DFT results

## Ba2LaAu in P4mm, #99, (110) surface, 8.3 Å slab
PET-MAD-S 1.6 (machine-learned potential) results
specific surface energy: 0.43 J/m^2

## BeSiSb2 in I-42d, (110) surface, 10.2 Å film
GGA-PBEsol results
specific surface energy: 0.86 J/m^2

## Ta6Ni7 in R-3m, (10-11) surface, 4.1 Å film
GGA-PBEsol results
specific surface energy: 3.03 J/m^2

## ordered NaIn0.5Ga0.5Se2 in I-4, #82, (100) surface, 6.7 Å slab
r2SCAN+D3(BJ)-ATM+SOC results
remark: doubtful: it includes the strain energy of another functional's geometry
specific surface energy: 0.53 J/m^2